DFT results

Compound & Symmetry & Case & Functional & Result \\
\hline
intermetallic Sc$_2$Ru$_3$Ir & P6$_3$/mmc & 99Ru Mössbauer effect & r2SCAN & δ(Ru) relative to metallic Ru 0.19 mm/s; eQV_zz(Ru) 0.16 mm/s; principal EFG component V$_{zz}$ at the Ru site 2.00 ×10²¹ V/m²; EFG asymmetry parameter η at the Ru site 0.13 \\
Ru$_2$K$_4$OBr$_{10}$ & I4/mmm & 99Ru Mössbauer effect & r2SCAN+rVV10 & δ(Ru) relative to metallic Ru -0.41 mm/s; eQV_zz(Ru) 0.60 mm/s; principal EFG component V$_{zz}$ at the Ru site 7.69 ×10²¹ V/m²; EFG asymmetry parameter η at the Ru site 0.00 \\
NbNiRuPt & Pmmm & 99Ru Mössbauer spectrum & r2SCAN & δ(Ru) relative to metallic Ru -0.14 mm/s; eQV_zz(Ru) -0.41 mm/s; principal EFG component V$_{zz}$ at the Ru site -5.29 ×10²¹ V/m²; EFG asymmetry parameter η at the Ru site 0.94 \\
NaRuF5 & C2/c & 99Ru Mössbauer spectrum & r2SCAN & δ(Ru) relative to metallic Ru -0.36 mm/s; eQV_zz(Ru) -1.22 mm/s; principal EFG component V$_{zz}$ at the Ru site -15.8 ×10²¹ V/m²; EFG asymmetry parameter η at the Ru site 0.54 \\
intermetallic RuRh$_5$Pt$_6$ & Immm & 99Ru Mössbauer effect & r2SCAN & δ(Ru) relative to metallic Ru -0.29 mm/s; eQV_zz(Ru) 0.07 mm/s; principal EFG component V$_{zz}$ at the Ru site 0.86 ×10²¹ V/m²; EFG asymmetry parameter η at the Ru site 0.72 \\
intermetallic Mo$_3$Mn$_8$Ru & P3m1 & 99Ru Mössbauer effect & r2SCAN & δ(Ru) relative to metallic Ru -0.16 mm/s; eQV_zz(Ru) -0.11 mm/s; principal EFG component V$_{zz}$ at the Ru site -1.40 ×10²¹ V/m²; EFG asymmetry parameter η at the Ru site 0.15 \\
intermetallic MgHfRuRh & F$\bar{4}$3m & 99Ru Mössbauer effect & r2SCAN & δ(Ru) relative to metallic Ru -0.29 mm/s; eQV_zz(Ru) 0.00 mm/s \\
RuAuZn2 & P4/mmm & 99Ru Mössbauer spectrum & r2SCAN & δ(Ru) relative to metallic Ru -0.64 mm/s; eQV_zz(Ru) 0.15 mm/s; principal EFG component V$_{zz}$ at the Ru site 1.91 ×10²¹ V/m²; EFG asymmetry parameter η at the Ru site 0.00 \\